DFT results

ωB97M-V/SMD//B3LYP-D4 run on NH3-mediated water attack that cleaves the Si–C bond of Si(OSiH3)3-CH3 (a molecular model of a low-κ organosilicate) in aqueous solution, 3 further explicit waters, etchant at 1 mol/L, associative path (remark: this method missed its lab check; the change with temperature is unreliable) finished: activation free energy at 80 °C (largest rise from the reactants or any earlier minimum) = 181.7 kJ/mol, common logarithm of the transition-state theory (TST) rate per bond per second in 1 molar etchant at 80 °C = -14.0
r2SCAN+rVV10 run on pristine surface of amorphous InGaZnO4, surface O atom (bonded to Ga and In; level with the surface's top heavy atom; one of 2 alike) (remark: one small patch, and a learned potential made the glass) finished: oxygen–gallium bond length = 1.78 Å, oxygen–indium bond length = 2.00 Å